| crystal | space group | case | functional | result |
|---|---|---|---|---|
| CaB$_2$C$_6$ | Amm2, no. 38 | - | r²SCAN | V/N 11.4 Å^3/atom |
| Mg$_4$TeSe$_3$ | P$\bar{4}$3m, no. 215 | - | r2SCAN+rVV10 | net spin moment 0.00 μ_B/atom |
| Y3Cu2Ga | P-3m1 | - | r²SCAN | ρ 5.95 g/cm3; energy relative to the most stable decomposition products 42 meV atom⁻¹; crystal binding energy relative to isolated atoms 4.21 eV/atom; density of states at the Fermi energy 0.54 per eV per atom |
| lacroixite (NaAl(PO4)F) | - | - | the RPA on formation and cohesion (on r2SCAN's orbitals) | RPA atomization energy per atom 5.23 eV/atom; E$_f$ (RPA) -2.96 eV/atom |
| arsenic pentaselenide | P2$_1$/c, no. 14 | - | r²SCAN | V/N 31.1 Å^3/atom |
| YNiO3 | Pnma | j: 0.3, double counting: following, bands: pbesol, kelvin: 600 | PBEsol+DMFT at 600 K with J = 0.3 eV, paramagnetic | band gap of the paramagnetic state from DMFT 0.0 eV; largest long-lived local moment along one axis in paramagnetic DMFT 1.02 Bohr magnetons; maximum instantaneous local moment along a single axis (DMFT) 1.43 Bohr magnetons |
| Al$_2$SeS$_2$ | Cc, no. 9 | - | diffusion Monte Carlo on cohesion (with LDA's fixed nodes) | DMC atomization energy per atom 4.30 eV/atom |
| C$_{18}$H$_{10}$O$_3$NSF$_5$ | P2$_1$, no. 4 | - | HSE06+D3 | V/N 10.6 Å^3/atom |